Computed values

HISS run on ZrHf3C4 in P4/mmm, (110) slab, 6.9 Å thin film finished: electronic density of states near the Fermi level (within about 0.2 eV) = 0.070 states/eV per atom
DFT (r2SCAN) run on Sc2C (discandium carbide) in P-3m1, Sb-for-Sc substitution, 1 out of 18 finished: unit cell dimension a = 3.324 Å, c-axis lattice parameter = 5.589 Å, average distance from the dopant site to its 3 nearest neighbors = 2.574 Å, relative change in mean atomic volume = -1.212 %
DFT (r2SCAN) run on AuCsS in Cmcm, (100) slab, 10.4 Å thin film finished: computed lowest direct band-gap energy E_dir = 2.178 eV
DFT (r2SCAN) run on CaGeO3 wollastonite in P-1, Se substituting for O (site 8 of 9), 1 in 18 finished: energy of substitution = 3.80 eV
DFT (r2SCAN) run on ZnCdHg3S2Te3 in Pm finished: density = 6.785 g cm⁻³, mean distance to the closest neighbouring atom = 2.615 Å, unit cell dimension a = 7.624 Å, b lattice parameter = 4.385 Å, c-axis lattice parameter = 18.15 Å, β angle of the conventional unit cell = 98.31 deg
DFT (PBEsol) run on InGa4Bi in P6/mmm, (11-20) surface, 11.8 Å film finished: surface energy = 0.51 J/m^2
rev-vdW-DF2 run on GaZnBa in P6_3/mmc, (11-20) slab, 6.5 Å thin film (remark: doubtful) finished: electronic density of states near the Fermi level (within about 0.2 eV) = 0.719 states/eV per atom
DFT (r2SCAN) run on TiWPt2Si4 in P4/mmm, neutral W vacancy, 32-atom cell finished: electronic density of states near the Fermi level (within about 0.4 eV) = 0.456 states/eV per atom